Computed values

Within HISS, zirconium germanate (space group P4/nbm) (remark: doubtful: the cell and its end members may not have kept one structure) is found to have a mixing energy relative to GeO2 and ZrO2 in the Pbcn structure of -22.36 meV atom⁻¹.